Calculated properties

When Sc impurity at the bcc-Mo Σ19(116)[1$\bar{1}$0] STGB (one impurity atom per 0.61 nm²) is calculated with RPBE (remark: the same calculation in r2SCAN missed its lab check), the segregation energy from a substitutional site in bulk Mo (negative if bound) (most stable site) is -1.27 eV.